Simulation summary

At the PET-OMat-S (machine-learned potential) level, GeSi5 in I-4m2 shows an average volume per atom of 20.9 Å3/atom.
According to r2SCAN, palmierite-type Ba3Nb2O8 in R-3m (ε_biax = -1% in the (10-10) plane) (remark: doubtful: two programs disagree under PBEsol) has a shortest Ba nearest-neighbour distance of 2.545 Å.
At the PET-OMAD-S (machine-learned potential) level, LuNbGe4 in Amm2 shows an incompressibility of 103 GPa.
According to HISS, Pt4Zn in I4/m (remark: without LO-TO splitting) has a highest optical phonon frequency at Γ of 188 cm-1.
According to r2SCAN, ordered Ga0.5Al0.5BP2 in Pm (remark: doubtful) has an average electron effective mass of 0.33 mₑ.
According to r2SCAN, Br3PSr3 in Pm-3m has a density ρ of 3.720 g/cc, a mean nearest-neighbor separation of 3.099 Å, an a of 6.199 Å and an avg. NN distance at the Sr site (6 neighbors) of 3.099 Å.
At the PBEsol level, Cu2CoCrO4 in C2/m (+2.4% biaxial strain in the (001) plane) shows a first-shell O bond distance (max.) of 1.978 Å and a strain along the (001) plane normal of -1.406 %.
At the rSCAN level, MgNiPd2 in P4/mmm (remark: doubtful) shows a density of states within about 0.2 eV of the Fermi energy of 0.699 states/eV per atom and a mean Fermi velocity ⟨v_F⟩ of 3.474 10⁵ m/s.
According to r2SCAN+rVV10, VWSe3Te in P3m1 (on the lattice of TaWSe3Te) (remark: doubtful: so small a gap may close between the k-points) has a computed electronic band gap of 0.02 eV.
According to r2SCAN, V5RhAl2 in P-4m2 has a density of states within about 0.2 eV of the Fermi energy of 0.630 states/eV per atom.
According to r2SCAN, PtRu in R-3m has a computed electronic band gap of 0.00 eV.
At the PBEsol level, CaMgO8S2 in R-3 shows a computed electronic band gap of 6.12 eV.
At the r2SCAN level, ordered In0.25Ga0.75P0.5Sb0.5 in P-4m2 shows an average volume per atom of 25.6 Å3/atom.
According to PET-OMat-S (machine-learned potential), Sc3Ru2Ga in P4/mmm (remark: without LO-TO splitting) has a highest optical phonon frequency at Γ of 288 cm-1.
At the r2SCAN level, Al3Ga4N3Sb4 in R3m shows a lowest optical-branch frequency at the BZ center (negative for an imaginary mode) of 28.92 cm-1.
At the PBEsol level, MgPdSn in F-43m shows an incompressibility of 86 GPa.
According to PBEsol, B4P2AsSb in Amm2 (remark: doubtful) has an average high-frequency dielectric constant of 10.41, a directionally averaged lattice thermal conductivity κ_L at 300 K of 192.1 W/(m·K), a mean phonon thermal conductivity κ_ph at 300 K, excluding phonon-isotope scattering of 224.9 W/(m·K) and a direction-averaged n(0) of 3.227.
At the TASK level, antifluorite Rb2O in Fm-3m shows a computed electronic band gap of 3.88 eV.
At the PET-OMat-S (machine-learned potential) level, BGa2InPSb3 in Cm (remark: without LO-TO splitting) shows a highest optical phonon frequency at Γ of 562 cm-1.
At the r2SCAN+rVV10 level, Al3Ge3Ni4Ta2 in I4/mmm shows a formation energy per atom of -0.28 eV/atom.
According to PET-OMAD-S (machine-learned potential), ordered KNaSe0.5Te0.5 in P4mm has a formation energy per atom of -1.03 eV/atom.
At the HSE06 level, ordered CdSn0.5Si0.5As2 in I-42m (+1.2% [100] uniaxial strain) shows an E_strained − E_unstrained of 0.594 meV atom⁻¹ and a uniaxial stress (tension positive) of 0.615 GPa.
At the sX-LDA level, AgAs2Ba2Ni in P-6m2 shows a density of states within about 0.2 eV of the Fermi energy of 0.205 states/eV per atom.
According to PBEsol, ordered CdSnP1.5Sb0.5 in C2 has a G_H of 25.82 GPa, a Young's modulus (Voigt–Reuss–Hill average) of 67.35 GPa, a Γ-point frequency of the computational cell's topmost phonon branch of 323.3 cm-1, a Poisson's ratio (Voigt–Reuss–Hill average) of 0.304, a polycrystalline P-wave velocity of 4.205 km s⁻¹ and a polycrystalline shear wave velocity of 2.231 km s⁻¹.
According to G0W0+BSE, PbHfO3 in Cm has a BSE refractive index at 589 nm of 2.566.
According to PBEsol, AgHfPd in P4/nmm has a single-crystal elastic constant C44 of 77.88 GPa and a Poisson's ratio (Voigt–Reuss–Hill average) of 0.349.
According to r2SCAN-L, IrTa in I4_1/amd has a formation energy per atom of -0.52 eV/atom.
At the r2SCAN level, LaRhGa in Amm2 shows a formation energy per atom of -0.82 eV/atom.
At the r2SCAN level, Hg2SnTe4Zn in R3m shows an average volume per atom of 36.0 Å3/atom.
According to PBEsol, ordered CdTe0.5Se0.5 in P-4m2 has a Γ-point frequency of the computational cell's topmost phonon branch of 173.3 cm-1 and an enthalpy of mixing ΔH_mix from the F-43m end members CdTe and CdSe of 13.54 meV atom⁻¹.
At the r2SCAN level, hcp Al in P6_3/mmc (-0.8% [0001] uniaxial strain) shows a density of states within about 0.2 eV of the Fermi energy of 0.384 states/eV per atom, a mean Fermi velocity ⟨v_F⟩ of 15.32 10⁵ m/s, an E_strained − E_unstrained of 0.596 meV atom⁻¹ and a uniaxial stress (tension positive) of -1.488 GPa.
According to HSE06, Cr5Cu in Cmmm has a computed electronic band gap of 0.00 eV.